First-principles data

Ga2PAs (C2/m), (100) surface, 13.1 Å film by PBEsol+D3+SOC (remark: doubtful: the gap is so narrow that the bands may be crossed or inverted) => computed direct gap E_g,dir 0.025 eV [experiment: GaP0.5As0.5 (alloy, F-43m): smallest direct gap = 2.04 eV (polycrystal, 1e+17 carriers per cm³, 300 K, electroreflectance)]
hexagonal HfZr₂NbN₄ (P-6m2, No. 187), B on the N site (next to 3 Nb and 3 Zr), substituted fraction x = 1/16 by MACE-MPA-0 (machine-learned potential) => substitution energy 2.0 eV
hR3-CaSi₂(11-20) surface, t_film = 3.8 Å by GGA-PBEsol => work function Φ 3.1 eV
cubic Ti₂C(001) surface, t_film = 8.6 Å by r²SCAN (remark: doubtful: it includes the strain energy of another functional's geometry) => specific surface energy 2.0 J m-2